Computed values

We ran MACE-MPA-0 (machine-learned potential) on rhombohedral Cd₂Cu₅O₇ (R3m) and found that its elastic constant C44 is 7.52 GPa, its Poisson's ratio (Voigt–Reuss–Hill average) is 0.439, its aggregate compressional wave velocity VP is 4.692 km/s, its shear sound speed (polycrystalline) is 1.549 km/s and its elastic-constant Debye temperature TD is 223.4 K.